DFT results

MACE-MPA-0 (machine-learned potential) gives a neutral Bi interstitial in CuAu-type BiNa (32-atom cell, Bi-rich growth conditions) a formation enthalpy of 1.69 eV.
MACE-MPA-0 (machine-learned potential) predicts that neutral antisite Sb on the B sublattice in BGaSb₂ (R3m) (28-site supercell, all Δμ = 0 relative to the elemental phases) has a formation enthalpy of -0.75 eV.
SevenNet-0 (machine-learned potential) gives a neutral Ti monovacancy in HfN₃Ti₂ (I4/mmm) (30-site supercell, all Δμ = 0 relative to the elemental phases) a formation enthalpy of 3.38 eV.
DFT (PBEsol) predicts that a neutral O interstitial in tetragonal barium titanium oxide (30-site supercell, all Δμ = 0 relative to the elemental phases) has a formation enthalpy of 1.65 eV.
r2SCAN meta-GGA predicts that a neutral Cu monovacancy in Al₂CuIr (Cmme) (32-site supercell, all Δμ = 0 relative to the elemental phases) has a formation enthalpy of 0.72 eV.
PET-OMAD-S (machine-learned potential) predicts that a neutral S monovacancy (site 7 of 7) in NbS₇SeW₃ (P3m1) (36-site supercell, all Δμ = 0 relative to the elemental phases) (remark: doubtful: it includes the strain energy of another functional's geometry) has a formation enthalpy of 2.87 eV.
DFT (PBE) predicts that the neutral C interstitial in CaGa₂ (P6₃/mmc) (24-atom cell, Ga-rich growth conditions) has a formation enthalpy of 2.28 eV.
MACE-MPA-0 (machine-learned potential) predicts that the neutral N interstitial in Al₃CuPt (P3m1) (30-site supercell, all Δμ = 0 relative to the elemental phases) has a formation enthalpy of -0.40 eV.
PET-OMat-S (machine-learned potential) predicts that neutral antisite Zr on the Ta sublattice in C₄TaZr₃ (R-3m) (32-site supercell, all Δμ = 0 relative to the elemental phases) has a formation enthalpy of -0.41 eV.
rev-vdW-DF2 gives a neutral Mo monovacancy in 3R-molybdenum(IV) sulfide (biaxially strained by -1% in the (0001) plane, supercell of 36 atoms, molybdenum-rich) a formation enthalpy of 7.05 eV.
DFT (PBEsol) predicts that a neutral B interstitial in Cr2S3 (R-3) (30-atom cell, Cr-rich) has a formation enthalpy of 2.14 eV.
optB88-vdW gives a neutral Nb monovacancy in L12 NbZn₃ (32-atom cell, Zn-rich growth conditions) (remark: doubtful: it includes the strain energy of another functional's geometry) a formation enthalpy of 1.57 eV.
DFT (PBEsol) gives a neutral Al monovacancy (site 2 of 2) in ordered Ga₀.₇₅Al₀.₂₅As (Pm) (32-site supercell, all Δμ = 0 relative to the elemental phases) (remark: doubtful) a formation enthalpy of 3.40 eV.
PBE+D3(BJ) predicts that a neutral Se vacancy (3-fold site) in laitakarite (Bi4Se3) (R-3m) (under +0.8% of biaxial strain in the (0001) plane, 28-atom cell, Bi-rich) has a formation enthalpy of 1.39 eV.
r2SCAN+D3(BJ) predicts that a neutral S monovacancy (site 3 of 4) in Mg₆S₇Zn (R-3m) (42-site supercell, all Δμ = 0 relative to the elemental phases) (remark: doubtful: it includes the strain energy of another functional's geometry) has a formation enthalpy of 5.15 eV.
DFT (PBEsol) gives a neutral H interstitial in GaP (R-3m) (28-atom cell, Ga-rich) a formation enthalpy of 1.27 eV.